{"compound": "C6Cl4S4", "space_group": "#14", "system": "ε_[001] = +2.4%, uniaxial", "method": "r2SCAN+D3(BJ)", "a-axis length [Å]": 8.881, "unit cell dimension b [Å]": 3.823, "lattice parameter c [Å]": 16.77, "calculated density [g/cm^3]": 2.014, "mean nearest-neighbour distance [Å]": 1.561, "distance from sulfur to the closest atom in its first coordination shell [Å]": 1.745}
{"compound": "CoNi2Ge", "space_group": "#216", "method": "PBEsol", "remark": "doubtful", "average DOS within approximately ±0.2 eV of the Fermi level [states/eV per atom]": 1.151}